DFT results

At the r²SCAN level, Y substituting for Pd in δ-Pd2Al3 (P-3m1) (1 in 18) shows a density of electronic states g(E) within roughly 0.4 eV on either side of the Fermi level of 0.240 states/eV per atom.